DFT results

DFT-r2SCAN gives the Ag-H pair (Ag_Cd–H_i) in CdTe (cadmium telluride) (defect charge 0, point group C3v) a d(H–Te) at the defect (64-atom host supercell, 1 k-point) of 1.704 Å and a total magnetic moment (spin contribution) of 0 μB.